La2Zn2SiGe (C2/m, No. 12) by PET-OMAD-S (machine-learned potential) => bulk modulus B 74 GPa
MgCuP (F-43m) by PBEsol => bulk modulus B 88 GPa
TiSi3C4 (Cm, No. 8) by PBEsol => bulk modulus B 203 GPa
CaLaNi4Ge2 (P-6m2) by PET-OMat-S (machine-learned potential) => bulk modulus B 81 GPa
Ru2Rh3Co5 (P3m1, No. 156) by PET-OMat-S (machine-learned potential) => bulk modulus B 199 GPa
ZrTa2N4 (Cmcm, No. 63) by MACE-MPA-0 (machine-learned potential) => bulk modulus B 257 GPa
Ca2AgGaSe4 (I-42m, No. 121) by r2SCAN => bulk modulus B 42 GPa
Y6Rh4Zn5Au (Amm2, No. 38) by PET-OMAD-S (machine-learned potential) => bulk modulus B 88 GPa
CuAsF5 (C2/c) by SevenNet-0+D3(BJ) (machine-learned potential) (remark: not the ground state) => bulk modulus B 21 GPa
Th2NBiO (I-4m2, No. 119) by MACE-MPA-0 (machine-learned potential) => bulk modulus B 91 GPa
Sr6N2OF3 (C2/m) by SevenNet-0 (machine-learned potential) => bulk modulus B 61 GPa
FeCuSb2Te2 (Pmc21, No. 26) by PBEsol (remark: not the ground state) => bulk modulus B 48 GPa
In2Ga2AlP4Sb (Pm, No. 6) by MACE-MPA-0+D3(BJ) (machine-learned potential) => bulk modulus B 74 GPa
Sr2TiSnO6 (Fm-3m) by AM05 => bulk modulus B 167 GPa
In5GaAs2Sb4 (C2, No. 5) by PBEsol => bulk modulus B 48 GPa
Rh2Ni3 (Immm, No. 71) by PBEsol => bulk modulus B 220 GPa
Mg3ZnBi2Sb2N8 (P1, No. 1) by MACE-MPA-0+D3(BJ) (machine-learned potential) (remark: doubtful: it relaxed to a cell whose proportions differ from the given one's by over 8%) => bulk modulus B 120 GPa
CaMg2S3 (P-3m1) by PBEsol => bulk modulus B 72 GPa
Al5NAs4 (Cm, No. 8) by PET-MAD-S 1.6 (machine-learned potential) => bulk modulus B 81 GPa
BaCaHgBi2 (Cmc21, No. 36) by PBEsol => bulk modulus B 33 GPa
Sr3Sn2GeF18 (R32, No. 155) by SevenNet-l3i5+D3(BJ) (machine-learned potential) => bulk modulus B 29 GPa
PdAuAl4 (P4/mmm, No. 123) by PBEsol => bulk modulus B 117 GPa
Ru4Ir3RhCo2 (C2, No. 5) by PET-OMat-S (machine-learned potential) => bulk modulus B 269 GPa
CaAs2 (Pnma) by PET-OMAD-S (machine-learned potential) => bulk modulus B 51 GPa
Ca2Pd3 (Cmce, No. 64) by PET-OMat-S (machine-learned potential) => bulk modulus B 68 GPa
digallium pentatelluride (Ga2Te5) (C2/m, No. 12) by r2SCAN+D3(BJ) => bulk modulus B 20 GPa
YAgSTe (P21, No. 4) by r2SCAN => bulk modulus B 56 GPa
ZnAlGaSe4 (Imma, No. 74) by GAM => bulk modulus B 53 GPa
MgZrRhIn (F-43m) by LDA+SOC => bulk modulus B 137 GPa
YRhZn3Cd (R3m, No. 160) by PET-OMat-S (machine-learned potential) => bulk modulus B 82 GPa
Ta5CN4 (P-6m2, No. 187) by HSE06 => bulk modulus B 357 GPa
FrZnI3 (Cmc21, No. 36) by PBEsol => bulk modulus B 8 GPa